{"compound": "GeO", "space_group": "P4/nmm", "method": "TASK", "photon energy at which the absorption coefficient reaches 10 μm⁻¹ [eV]": 3.443, "reflectivity at 589 nm [%]": 19.32, "index of refraction at 589 nm": 2.568, "extinction coefficient k at 589 nm": 0.000, "index of refraction at 193 nm": 2.462, "extinction coefficient k at 193 nm": 1.235, "expt.": "GeO (amorphous): refractive index = 1.78"}
{"compound": "Ag1 C1 N1 O1", "space_group": "#6", "method": "evGW0@r²SCAN", "photon energy at which the absorption coefficient reaches 10 μm⁻¹ [eV]": 4.055, "reflectivity at 589 nm [%]": 14.02, "index of refraction at 589 nm": 2.197, "extinction coefficient k at 589 nm": 0.000, "index of refraction at 193 nm": 2.255, "extinction coefficient k at 193 nm": 1.210}
{"compound": "BaCuSnF6", "space_group": "C2", "method": "HSE", "photon energy at which the absorption coefficient reaches 10 μm⁻¹ [eV]": 6.055, "reflectivity at 589 nm [%]": 4.954, "index of refraction at 589 nm": 1.573, "extinction coefficient k at 589 nm": 0.000, "index of refraction at 193 nm": 1.859, "extinction coefficient k at 193 nm": 0.329}
{"compound": "Rb2SnH5F", "space_group": "I4mm", "system": "+2.25% uniaxial strain along [100]", "method": "GGA-PBEsol", "photon energy at which the absorption coefficient reaches 10 μm⁻¹ [eV]": 4.375, "reflectivity at 589 nm [%]": 9.551, "index of refraction at 589 nm": 1.895, "extinction coefficient k at 589 nm": 0.000, "index of refraction at 193 nm": 1.915, "extinction coefficient k at 193 nm": 1.310}
{"compound": "Ge1 Se2", "space_group": "#92", "system": "under +3% shear between [100] and [001]", "method": "HSE", "photon energy at which the absorption coefficient reaches 10 μm⁻¹ [eV]": 2.712, "reflectivity at 589 nm [%]": 25.04, "index of refraction at 589 nm": 3.003, "extinction coefficient k at 589 nm": 0.000, "index of refraction at 193 nm": 1.983, "extinction coefficient k at 193 nm": 1.787, "expt.": "unstrained Ge1 Se2 (phase not stated): refractive index = 2.65 (at 589 nm, least principal value)"}
{"compound": "Cu1 F1 Se1 Sr1", "space_group": "#129", "system": "(001) biaxial strain, ε = +0.75%", "method": "HSE", "photon energy at which the absorption coefficient reaches 10 μm⁻¹ [eV]": 3.498, "reflectivity at 589 nm [%]": 17.28, "index of refraction at 589 nm": 2.423, "extinction coefficient k at 589 nm": 0.000, "index of refraction at 193 nm": 2.066, "extinction coefficient k at 193 nm": 1.204}
{"compound": "Br1 P1 Pb1 Sr1", "space_group": "#25", "method": "rVV10", "photon energy at which the absorption coefficient reaches 10 μm⁻¹ [eV]": 1.493, "reflectivity at 589 nm [%]": 27.39, "index of refraction at 589 nm": 2.984, "extinction coefficient k at 589 nm": 0.752, "index of refraction at 193 nm": 1.273, "extinction coefficient k at 193 nm": 1.087}
{"compound": "Pb3Be3S2Se4", "space_group": "Cm", "system": "+1.5% uniaxial strain along [010]", "method": "GGA-PBEsol", "photon energy at which the absorption coefficient reaches 10 μm⁻¹ [eV]": 1.832, "reflectivity at 589 nm [%]": 33.30, "index of refraction at 589 nm": 3.600, "extinction coefficient k at 589 nm": 0.657, "index of refraction at 193 nm": 1.621, "extinction coefficient k at 193 nm": 2.079}